Computed values

r²SCAN+D3(BJ) run on C4H8N10O8 (P-1), at 3 GPa finished: d_max from C to its first coordination shell = 1.441 angstrom, relative volume change = -10.35 %
r²SCAN+D3(BJ) run on C5H5NO3 (Pnma), at a pressure of 1 GPa finished: d_max from C to its first coordination shell = 1.469 angstrom, relative volume change = -5.644 %
rVV10 run on C22H18O2 (P-1), at a pressure of 0.5 GPa finished: d_max from C to its first coordination shell = 1.521 angstrom, relative volume change = -3.570 %
r2SCAN meta-GGA run on Ti10B5CSi4 (Pm), +0.5% uniaxial strain along [100] finished: d_max from C to its first coordination shell = 2.229 angstrom, avg. transverse strain εT = -0.148 %
HSE06+D3 run on C6H8N2O2 (P21/c), at a pressure of 1.5 GPa finished: d_max from C to its first coordination shell = 1.472 angstrom, relative volume change = -8.321 %
HSE06+D3 run on C5H8O3S2 (P21/c), at a pressure of 1 GPa finished: d_max from C to its first coordination shell = 1.322 angstrom, relative volume change = -7.967 %
HSE06+D3 run on CS2 (carbon disulfide) (Cmce) finished: d_max from C to its first coordination shell = 1.542 angstrom
rVV10 run on C6F8O4 (P-1), at a pressure of 6 GPa finished: d_max from C to its first coordination shell = 1.471 angstrom, relative volume change = -19.10 %
r²SCAN+rVV10 run on CSe2 (carbon diselenide) (Cmce), at a pressure of 1.5 GPa finished: d_max from C to its first coordination shell = 1.693 angstrom, relative volume change = -11.85 %
r²SCAN+D3(BJ) run on C3H5N3O8 (Cmc21), at 2 GPa finished: d_max from C to its first coordination shell = 1.085 angstrom, relative volume change = -8.948 %
HSE06+D3 run on C8H12N4 (P-1) finished: d_max from C to its first coordination shell = 1.528 angstrom
r2SCAN meta-GGA run on C (C2/m), +1% uniaxial strain along [100] finished: d_max from C to its first coordination shell = 1.597 angstrom, avg. transverse strain εT = -0.055 %